Simulation summary

According to DFT (r2SCAN), In incorporated on the Ga sublattice (site 3 of 7) in monoclinic Ga₇P₅Sb₂ [Cm, no. 8] (1 of 21 replaced) has an a-axis lattice constant of 6.938 Å, a b of 4.005 Å, a unit-cell edge length c of 23.09 Å, an average distance from the dopant site to its 4 nearest neighbors of 2.616 Å and a ΔV/V (per-atom volumes) of 1.103 %. According to HSE06+D3, trigonal Y₂GeCl₂ [P3̄m1, no. 164] has a calculated band gap of 0.49 eV. According to r2SCAN+SOC, the (1 1 0) tetragonal TiMo₂ surface [I4/mmm, no. 139] (6.6 Å thick film) has an electronic density of states near the Fermi level (within about 0.2 eV) of 1.114 states/eV per atom. At the hybrid DFT (HSE06) level, the (010) surface of Cu2O3 [Fdd2] (8.9 Å film) shows a calculated band gap of 1.46 eV.